Calculations on a substitutional nitrogen impurity at the oxygen site (N<sub>O</sub>) in orthorhombic cesium lithium gallium oxide Cs<sub>2</sub>Li<sub>3</sub>GaO<sub>4</sub> in Ibam (1 in 16) with r2SCAN+D3(BJ) yield a net μ<sub>spin</sub> per cell of 1 μB and a maximum site-projected spin moment of 0.668 μB.
With r²SCAN, we obtain for a neutral missing zinc atom (v<sub>Zn</sub>) in rhombohedral zinc gallium aluminum oxide Zn<sub>2</sub>Ga<sub>3</sub>AlO<sub>8</sub> in R-3m (28-atom cell) a net μ<sub>spin</sub> per cell of 2 μB and a maximum site-projected spin moment of 0.516 μB.
Calculations on a neutral chlorine self-interstitial (Cl<sub>i</sub>) in rhombohedral sodium lead manganese chloride Na<sub>2</sub>PbMnCl<sub>6</sub> in R3 (30-atom cell) with r2SCAN+rVV10 yield a net μ<sub>spin</sub> per cell of 14 μB and a maximum site-projected spin moment of 4.527 μB.
Calculations on a substitutional rhenium impurity at the magnesium site (Re<sub>Mg</sub>) in chalcopyrite magnesium silicon phosphide (10% Re) with PBEsol+SOC yield a net μ<sub>spin</sub> per cell of 0.976 μB, a maximum site-projected spin moment of 0.390 μB and a maximum absolute m<sub>orb</sub> over all atomic sites of 0.004 μB.
With BLYP, we obtain for Sb substituting for Ti in Cs2Ag2TiS4 in P42/mcm (1 in 4) a net μ<sub>spin</sub> per cell of 0.993 μB and a maximum site-projected spin moment of 0.127 μB.
Calculations on a substitutional copper impurity at the cadmium site (Cu<sub>Cd</sub>) in monoclinic cadmium mercury zinc sulfide CdHgZn<sub>2</sub>S<sub>4</sub> in Pm (1 in 4) with r²SCAN yield a net μ<sub>spin</sub> per cell of 0.991 μB and a maximum site-projected spin moment of 0.364 μB.
Calculations on a substitutional silicon impurity at the phosphorus site (Si<sub>P</sub>) in monoclinic H<sub>2</sub>MnPCO<sub>6</sub> in C2/m (1 in 4) with r2SCAN+rVV10 yield a net μ<sub>spin</sub> per cell of 19 μB and a maximum site-projected spin moment of 4.300 μB.
Calculations on a substitutional titanium impurity at the lanthanum site (Ti<sub>La</sub>) in rhombohedral LaAlB<sub>2</sub>O<sub>6</sub> in R-3 (1 in 4) with MS0 yield a net μ<sub>spin</sub> per cell of 1 μB and a maximum site-projected spin moment of 0.941 μB.